formula; symmetry; method; remark; formation energy [eV/atom]; experiment
Ti2VCN2; P-3m1; DFT-PBE; doubtful; -1.2; -
Ca2Si3C; R32; DFT-PBE; -; -0.1; -
Ta2NbSi9C12; P31m; DFT-PBE; -; 0.0; -
HfSn3Se2S6; C2/m; r2SCAN+rVV10; -; -0.8; -
Cd3S2Se; Imm2; DFT (LDA); doubtful: it includes the strain energy of another functional's geometry; -0.6; -
TaNb5N6; P-6m2; DFT (LDA); doubtful: it includes the strain energy of another functional's geometry; -1.6; -
TaMo2; Fmmm; PET-OMat-S (machine-learned potential); -; -0.1; -
CsCuCl2Br; Cmcm; DFT-PBE; doubtful: it includes the strain energy of another functional's geometry; -1.2; -
Al2AsP; Cm; PET-OMat-S (machine-learned potential); -; -0.5; -
PdSeS; P2_1/c; DFT-PBEsol; -; -0.3; -
tetragonal WSi2; I4/mmm; DFT-r2SCAN; doubtful: it includes the strain energy of another functional's geometry; -0.3; formation enthalpy = -94.1 kJ/mol (298 K)
CoAg2Cu; C2/m; SevenNet-0 (machine-learned potential); -; 0.3; -